Q: What does HSE give for substitutional yttrium on the aluminum site adjacent to substitutional germanium on the aluminum site in AlN (charge 0, spin 1/2, about C1 symmetry, nucleus: N with 3 Al at 1.87 to 1.91 Å and 1 Ge at 1.96 Å, 1.96 Å from the atom with the most spin) (remark: this charge is never the stable one)?
A: The principal component of A(¹⁴N) with the smallest absolute value is 50.3 MHz, the intermediate-magnitude principal value of the ¹⁴N hyperfine tensor is 50.6 MHz, the principal ¹⁴N hyperfine coupling constant of largest magnitude is 64.0 MHz and the core-polarization correction to the ¹⁴N Fermi-contact hyperfine coupling is -3.56 MHz.

Q: What does HSE give for a boron antisite on the nitrogen site adjacent to substitutional aluminum on the boron site in h-BN (at the measured lattice, charge +1, spin 1/2, about Cs symmetry, nucleus: N with 3 B at 1.51 Å and 1 Al at 1.99 Å, 3.87 Å from the atom with the most spin)?
A: The principal component of A(¹⁴N) with the smallest absolute value is 2.31 MHz, the intermediate-magnitude principal value of the ¹⁴N hyperfine tensor is 2.34 MHz, the principal ¹⁴N hyperfine coupling constant of largest magnitude is 4.38 MHz and the core-polarization correction to the ¹⁴N Fermi-contact hyperfine coupling is -0.54 MHz.

Q: What does HSE give for substitutional cadmium on the gallium site adjacent to substitutional boron on the gallium site in GaN (charge 0, spin 1/2, about C1 symmetry, nucleus: N with 1 B at 1.61 Å, 2 Ga at 2.03 to 2.04 Å and 1 Cd at 2.35 Å, with the most spin)?
A: The principal component of A(¹⁴N) with the smallest absolute value is -3.97 MHz, the intermediate-magnitude principal value of the ¹⁴N hyperfine tensor is -4.78 MHz, the principal ¹⁴N hyperfine coupling constant of largest magnitude is 89.8 MHz and the core-polarization correction to the ¹⁴N Fermi-contact hyperfine coupling is -32.3 MHz.